Crystal	Symmetry	Functional	DOS(EF) [per eV per atom]
Ni5IrGe2	Pbam	DFT (r2SCAN)	0.56
LaMg2Al	Cmcm, #63	DFT (r2SCAN)	0.31
BaAgIn2	R-3m	DFT (r2SCAN)	0.62
Mg2RuSi2	C2/m, #12	DFT (r2SCAN)	0.36